Simulation summary

Calculations on the (010) surface of orthorhombic BaI2 [Pnma] (10.9 Å film) with DFT (r2SCAN) yield an electron affinity of 2.39 eV. With GLLB-SC, we obtain for beta-Si₃N₄ a computed smallest direct gap of 7.602 eV. When Si3N4 (γ, spinel, Fd-3m) is measured, the band gap is 5.05 eV. Calculations on the (11-20) facet of ZnSiP₂ [R3m] (3.8 Å thick film) with DFT (PBEsol) yield a mean distance to the nearest neighbour of 2.196 Å, a distance between the film's outermost nuclei of 2.714 Å and a shortest distance between two atoms of 2.157 Å. With MACE-MPA-0 (machine-learned potential), we obtain for a neutral Ru antisite on the Ir site (site 1 of 2) in RuIr₃O₈ [Cmmm] (vs. pure elements, 24 atoms/cell) a formation energy of -0.72 eV. Calculations on the (10-10) facet of Ta₂NbN₃ [P-62m] (4.5 Å thick film) with SevenNet-0 (machine-learned potential) yield a surface energy of 1.91 J/m2. Calculations on a two-dimensional structure of SnSSe [P3m1] (5-layer stack) with PBE+D3(BJ) yield a mean distance to the nearest neighbour of 2.644 Å, a height between the outermost atoms of 26.77 Å and a mean spacing of the layers of 5.921 Å. With rev-vdW-DF2, we obtain for a two-dimensional structure of ordered Zn₀.₇₅Cd₀.₂₅Cl₂ [R-3m] (2-layer stack) an electron affinity of 3.97 eV. Calculations on a neutral As vacancy defect in Sr₃AsBr₃ [Pm-3m] (vs. pure elements, 28 atoms/cell) with DFT (r2SCAN) yield a formation energy of 4.83 eV.